- triclinic C₉H₁₁N₃O₂S (P1̄, No. 2): r²SCAN+rVV10 shifted to the HSE06 gap Abbe number 8.4